Computed values

compound & space group & measured & functional & enthalpy of formation [eV atom⁻¹] \\
\hline
Li2VO3(OH) & Pmn2_1 & - & r²SCAN & -2.23 \\
BSeBr & P2_1 & - & r2SCAN+D4 & -0.31 \\
CsCuCdTe2 & I-4m2 & - & r²SCAN & -0.66 \\
Li2WO3(TeO3) & P31c & - & r2SCAN+rVV10 & -1.99 \\
K2Lu3Zn6Ge4 & P-3m1 & - & r²SCAN & -0.43 \\
Re3Se4Cl & P-1 & - & r2SCAN+rVV10 & -0.57 \\
PtHfSe2S2 & R-3m & - & r2SCAN+D4 & -1.12 \\
InMo3Te3 & P6_3/m & - & r²SCAN & -0.30 \\
Cs3Sn2Br9 & P6_3mc & - & r2SCAN+rVV10 & -1.39 \\
Zr2TiN3 & P-3m1 & - & r²SCAN & -1.89 \\
Zr2BTe & P6_3/mmc & - & PBE & -0.84 \\
TiVSi4 & F222 & - & PBEsol & -0.61 \\
Rb2TlPb3F9 & P31m & - & r²SCAN & -2.54 \\
ScSiTe3 & R-3 & - & r2SCAN+rVV10 & -0.80 \\
CaHg2Cl4 & P21/c & - & r2SCAN+rVV10 & -1.54 \\
CaGeN2 & I-42d & - & PBEsol & -0.76 \\
PdSeS & P2_1/c & - & rev-vdW-DF2 & -0.27 \\
Li4MgWN4 & Pmmn & - & r²SCAN & -0.94 \\
K2PtCl6-type Rb2TeCl6 & - & formation enthalpy -1237 kJ/mol (single crystal, 298 K) & rev-vdW-DF2 & -1.46 \\
BaMo2P2 & I4/mmm & - & PBEsol & -0.70 \\
La2SiO4Se & Pbcm & - & HSE06 & -3.21 \\
BiTaO4 & C2/c & - & HSE06 & -2.21 \\
SrZnP2 & I-4m2 & - & r2SCAN+rVV10 & -0.74 \\
Sr4H4I3Br & P3m1 & - & r2SCAN+rVV10 & -1.30 \\
AuTlPb & Fmmm & - & r²SCAN & -0.06 \\
KLiO & P4/nmm & - & HSE06 & -1.40 \\
KCuO & Cmcm & - & HSE06 & -1.00 \\
NaScTi2O6 & R3 & - & HSE06 & -3.13 \\
Ba2Pd2Tl & Immm & - & r2SCAN+rVV10 & -0.55 \\
MgZr3N & Pm-3m & - & PBEsol & -0.81 \\
Ag2GaBSe4 & I-4 & - & r2SCAN+rVV10 & -0.32 \\
LaRh2Ge2 & I4/mmm & - & PBEsol & -0.93 \\